DFT results

We ran LDA on rhombohedral Sr₄IrAg₃ (R3̄m, No. 166) and found that its cell volume per atom is 24 A^3/atom.

We ran TPSS on Sc2InGaO6 (R-3) (R-3 order with 33% unlike pairs) (remark: doubtful: it includes the strain energy of another functional's geometry) and found that its energy relative to the R3̄ ordering with 67% unlike pairs is -18.14 meV atom⁻¹.